Within hybrid DFT (HSE06), Pd incorporated on the Mg sublattice (Pd$_{Mg}$) in magnesia (space group Fm$\bar{3}$m, No. 225) (ground-state configuration in each charge state) (remark: not checked against measurements) is found to have a transition level above valence band (0/-1) of 4.25 eV, a pressure coefficient of the transition level's height above the valence band (0/-1) of 31 meV/GPa and a pressure coefficient of the transition level's depth below the conduction band (0/-1) of 33 meV/GPa. C incorporated on the Be sublattice (C$_{Be}$) in wurtzite beryllia (space group P6$_{3}$mc, No. 186) was studied in r²SCAN with HSE06 band edges (remark: an unsure finite-size correction; the host's gap may be too narrow), where its transition level above valence band (-2/-3) equals 7.16 eV, its transition level below conduction band (-2/-3) equals 2.41 eV, its transition level above valence band (-3/-4) equals 8.01 eV and its transition level below conduction band (-3/-4) equals 1.55 eV. Within dielectric-dependent range-separated hybrid r²SCAN, scandium atom replacing tungsten in a free-standing 2H-WSe$_{2}$ monolayer (remark: such values missed their lab check) is found to have a transition level above valence band (+1/0) of 0.19 eV, a transition level below conduction band (+1/0) of 2.39 eV, a transition level relative to the vacuum level (+1/0) of -5.58 eV, a transition level above valence band (0/-1) of 1.18 eV, a transition level below conduction band (0/-1) of 1.40 eV and a transition level relative to the vacuum level (0/-1) of -4.59 eV. Within rev-vdW-DF2, Pt_ad on free-standing ML 2H-MoS$_{2}$ (remark: such values missed their lab check) is found to have a transition level above valence band (+1/0) of -0.24 eV, a transition level below conduction band (+1/0) of 1.96 eV, a transition level relative to the vacuum level (+1/0) of -6.40 eV, a transition level above valence band (0/-1) of 2.01 eV, a transition level below conduction band (0/-1) of -0.28 eV and a transition level relative to the vacuum level (0/-1) of -4.15 eV. Within r²SCAN with HSE06 band edges, Re incorporated on the Hf sublattice (Re$_{Hf}$) in ferroelectric orthorhombic hafnium dioxide (remark: spin-orbit coupling matters here, and is left out; less sure for a partly filled d or f shell; the host's gap may be too narrow) is found to have a transition level above valence band (+3/+2) of 1.54 eV, a transition level below conduction band (+3/+2) of 4.55 eV, a transition level above valence band (+2/+1) of 1.81 eV, a transition level below conduction band (+2/+1) of 4.27 eV, a transition level above valence band (+1/0) of 3.00 eV and a transition level below conduction band (+1/0) of 3.08 eV. The complex formed by a substitutional Al atom and a substitutional In atom (Al$_{Si}$–In$_{Si}$) in diamond cubic elemental silicon (ground-state configuration in each charge state) was studied in hybrid DFT (HSE06) (remark: the pair may not be bound; one charge would lose its carrier to a band), where its transition level above valence band (-1/-2) equals 1.14 eV, its pressure coefficient of the transition level's height above the valence band (-1/-2) equals -2 meV/GPa and its pressure coefficient of the transition level's depth below the conduction band (-1/-2) equals -16 meV/GPa. Within r²SCAN with HSE06 band edges, P incorporated on the Al sublattice (P$_{Al}$) in alpha-aluminium oxide (remark: the host's gap may be too narrow) is found to have a transition level above valence band (+2/0) of 4.74 eV, a transition level below conduction band (+2/0) of 3.37 eV, a transition level above valence band (0/-1) of 6.05 eV, a transition level below conduction band (0/-1) of 2.06 eV, a transition level above valence band (-1/-2) of 6.40 eV and a transition level below conduction band (-1/-2) of 1.71 eV. Within r²SCAN with HSE06 band edges + a hydrogenic model with r²SCAN's band mass, Ta on In's site in ZnInGaO4 (space group R3m) (remark: spin-orbit coupling matters here, and is left out; less sure for a partly filled d or f shell; the host's gap may be too narrow) is found to have a transition level above valence band (+2/+1) of 2.92 eV, a transition level below conduction band (+2/+1) of 0.11 eV, a transition level above valence band (+1/0) of 3.00 eV and a transition level below conduction band (+1/0) of 0.03 eV. Within hybrid DFT (HSE06), C on Si's site in HfSiO4 (space group I41/amd) (remark: the host's gap may be too narrow) is found to have a transition level above valence band (0/-2) of 5.61 eV and a transition level below conduction band (0/-2) of 1.60 eV. Within rev-vdW-DF2, Sn_N defect in a freestanding h-BN monolayer (remark: such values missed their lab check) is found to have a transition level above valence band (+1/0) of 0.68 eV, a transition level relative to the vacuum level (+1/0) of -5.30 eV, a transition level above valence band (0/-1) of 2.87 eV and a transition level relative to the vacuum level (0/-1) of -3.10 eV. Within DD-r²SCAN, F on C's site next to a vacancy of Si in 4H-SiC (space group P63mc) (on the hexagonal site of Si and the quasi-cubic site of C, net spin 1 μB at charge +2 and 2 μB at charge +1) (remark: may be a broken-symmetry spin state) is found to have a transition level above valence band (+2/+1) of 0.95 eV and a transition level below conduction band (+2/+1) of 2.55 eV. The complex formed by Zr incorporated on the Al sublattice and the N vacancy (Zr$_{Al}$–V$_{N}$) in wurtzite aluminium nitride (space group P6$_{3}$mc, No. 186) (ground-state configuration in each charge state) was studied in hybrid DFT (HSE06) (remark: not checked against measurements), where its transition level above valence band (+1/0) equals 3.28 eV, its pressure coefficient of the transition level's height above the valence band (+1/0) equals 4 meV/GPa and its pressure coefficient of the transition level's depth below the conduction band (+1/0) equals 40 meV/GPa. A substitutional Mo atom (Mo$_{Ge}$) in diamond-cubic germanium (net spin moment: 2 μB for charge 0, 1 μB for charge -1) was studied in DD-r²SCAN (remark: the spin is unsure; one charge would lose its carrier to a band), where its transition level above valence band (0/-1) equals 0.71 eV and its transition level below conduction band (0/-1) equals 0.00 eV. Sn incorporated on the W sublattice (Sn$_{W}$) in 2H-tungsten disulphide (space group P6$_{3}$/mmc, No. 194) was studied in r²SCAN+rVV10 with HSE06 band edges (remark: a lower state may be missing), where its transition level above valence band (0/-1) equals 0.45 eV and its transition level below conduction band (0/-1) equals 1.13 eV. Interstitial Ir in α-quartz SiO2 (space group P3221) (net spin 0 μB at charge -1 and 1 μB at charge -2, in a metastable form at charge -2) was studied in DD-r²SCAN, where its transition level above valence band (-1/-2) equals 9.60 eV and its transition level below conduction band (-1/-2) equals 0.98 eV. Ba incorporated on the Ga sublattice (Ba$_{Ga}$) in CuAu-I Ga$_{0.5}$Al$_{0.5}$As (ordered phase of the alloy) was studied in hybrid DFT (HSE06) (remark: not checked against measurements), where its transition level above valence band (0/-1) equals 0.66 eV and its transition level below conduction band (0/-1) equals 1.18 eV.